{"compound": "Cl at the Σ5 (001) twist GB in fcc Rh", "system": "replacing the least crowded rhodium atom, one solute atom for every 0.72 nm²", "method": "r2SCAN", "remark": "this method missed its lab check", "solute segregation energy, referenced to a substitutional site in bulk Rh (negative values favour segregation) [eV]": -1.25}